Computed values

Task: estimate the HSE06 hybrid DFT result for PdPt₂SbTe (No. 11) (using the PdPt₂AsTe cell parameters) (remark: doubtful: the cells may differ in a second way, such as a distortion that only some of them made, so their differences needn't come from the stated change).
Answer: electronic DOS in a window of about ±0.2 eV centered on the Fermi energy 0.267 states/eV per atom

Q: What does SCAN give for rutile-type WO₂?
A: The electronic DOS in a window of about ±0.2 eV centered on the Fermi energy is 0.285 states/eV per atom.

Q: What does HSE06 hybrid DFT give for YbPd₂Pt (No. 123) ((001) plane strained biaxially by +1.6%, remaining dimensions unchanged) (remark: doubtful: the average over energy may be far from the value at the Fermi level itself, and can even change the other way)?
A: The electronic DOS in a window of about ±0.2 eV centered on the Fermi energy is 1.136 states/eV per atom.

Q: What does PBEsol+SOC give for TaFeRh6 (P4/mmm)?
A: The electronic DOS in a window of about ±0.2 eV centered on the Fermi energy is 0.734 states/eV per atom, the maximum spin magnetic moment on a single atom is 2.982 μB and the maximum absolute local orbital moment is 0.078 μB.

Task: estimate the DFT (PBEsol) result for ScNiCr₂O₆ (No. 146) (uniaxially strained by -1.2% along [112̄0]).
Answer: electronic DOS in a window of about ±0.2 eV centered on the Fermi energy 0.499 states/eV per atom, spin polarisation near the Fermi level 99.95 %, maximum spin magnetic moment on a single atom 2.427 μB, E_strain 0.991 meV/atom and longitudinal stress in uniaxial tension (+) or compression (−) -2.626 GPa

Q: What does PBEsol+SOC give for HfNi₄Zn₂Ge (No. 123)?
A: The electronic DOS in a window of about ±0.2 eV centered on the Fermi energy is 0.598 states/eV per atom.

Q: What does DFT (PBEsol) give for Ni₄Si (No. 129)?
A: The electronic DOS in a window of about ±0.2 eV centered on the Fermi energy is 1.163 states/eV per atom, the spin polarisation near the Fermi level is -37.99 % and the maximum spin magnetic moment on a single atom is 0.284 μB.

Q: What does r2SCAN meta-GGA give for TiNbV2N4 (P4/mmm) (on the lattice of ZrNbV2N4)?
A: The electronic DOS in a window of about ±0.2 eV centered on the Fermi energy is 0.554 states/eV per atom, the spin polarisation near the Fermi level is 33.16 % and the maximum spin magnetic moment on a single atom is 1.838 μB.